DFT results

T′-La2CuO4 (I4/mmm), Te substituting for Cu, 1 in 5 | PET-OMat-S (machine-learned potential) | substitutional energy 0.1 eV
YMnGe (Pnma, no. 62), Mo_Mn center, 1 out of 8 | DFT-r2SCAN (remark: doubtful: it includes the strain energy of another functional's geometry) | substitutional energy 0.8 eV
InGaAl3Sb5 (P1, no. 1), Tl_Al center (site 3 of 3), 1 out of 9 | DFT-r2SCAN | substitutional energy 0.8 eV
Hf2TlC (P63/mmc), N substituting for C, 1 in 8 | vdW-DF-C09 (remark: doubtful: it includes the strain energy of another functional's geometry) | substitutional energy -2.1 eV
BiCrS3 (P-1, no. 2), Pb_Bi center, 1 out of 6 | DFT (LDA) (remark: doubtful: it includes the strain energy of another functional's geometry) | substitutional energy -0.3 eV
1T-silicon ditelluride, I_Te center, 1 out of 36 | r2SCAN+D3(BJ)-ATM (remark: doubtful: it includes the strain energy of another functional's geometry) | substitutional energy -0.7 eV
Ti6Rh7Al16 (Fm-3m, no. 225), Co_Rh center (site 1 of 2), 1 out of 7 | BEEF-vdW | substitutional energy 1.0 eV
Heusler TiNi2Sn, Hf_Ti center, 1 out of 8 | DFT-r2SCAN | substitutional energy -0.1 eV
Ca2Rh4NiB4 (Fmmm, no. 69), Zr_Ca center, 1 out of 8 | PET-MAD-S 1.6 (machine-learned potential) | substitutional energy 0.2 eV
SnSi6Ge7 (Cm, no. 8), Bi_Ge center (site 7 of 7), 1 out of 21 | DFT-HSE06 (remark: doubtful) | substitutional energy 1.8 eV
Sr2Ag3InBi4 (C222, no. 21), Pd_Ag center (4-fold site), 1 out of 9 | PET-OMAD-S (machine-learned potential) | substitutional energy -0.4 eV
CdI2-type hafnium(IV) telluride, As_Te center, 1 out of 18 | SOGGA (remark: doubtful: it includes the strain energy of another functional's geometry) | substitutional energy 0.6 eV
CdAl4As4S (R3m, no. 160), Zn_Al center (site 3 of 4), 1 out of 16 | DFT (LDA) (remark: doubtful: it includes the strain energy of another functional's geometry) | substitutional energy 1.6 eV
La5Si3O (P63/mcm, no. 193), N_O center, 1 out of 4 | DFT-PBEsol | substitutional energy 3.0 eV
Ni6InSn (P4/mmm, no. 123), Fe_Ni center (next to 2 In, 8 Ni and 2 Sn), 1 out of 24 | PET-OMat-S (machine-learned potential) | substitutional energy 0.4 eV
ZnMn3O7 (R-3, no. 148), Ag_Zn center, 1 out of 4 | GAM (remark: not the ground state; doubtful: it includes the strain energy of another functional's geometry) | substitutional energy 3.2 eV
Ti2NbRu6Al3 (P-3m1), Mn substituting for Nb, 1 in 4 | PET-OMat-S (machine-learned potential) | substitutional energy 0.9 eV
IrGe4 (P3121, no. 152), Mg_Ir center, 1 out of 6 | rev-vdW-DF2 (remark: doubtful: it includes the strain energy of another functional's geometry) | substitutional energy 2.1 eV
hexagonal WSi2 (P6222), La substituting for W, 1 in 9 | DFT-HSE06 | substitutional energy 4.3 eV
Ga6Al2Se5S3 (P3m1), P substituting for S (site 2 of 3), 1 in 9 | DFT-r2SCAN (remark: doubtful: it includes the strain energy of another functional's geometry) | substitutional energy 1.9 eV
fergusonite lutetium orthoniobate, Fe_Nb center, 1 out of 4 | DFT-HSE06 (remark: doubtful: it includes the strain energy of another functional's geometry) | substitutional energy 8.4 eV
Ca3Gd4O9 (R3, no. 146), Bi_Ca center (site 3 of 3), 1 out of 6 | DFT-HSE06 (remark: doubtful: it includes the strain energy of another functional's geometry) | substitutional energy 5.2 eV
A15 niobium-three-tin, Sb_Sn center, 1 out of 8 | AM05 (remark: doubtful: it includes the strain energy of another functional's geometry) | substitutional energy -0.5 eV
VMoSb4 (Cm, no. 8), Nb_Mo center, 1 out of 6 | MACE-MPA-0 (machine-learned potential) | substitutional energy -0.7 eV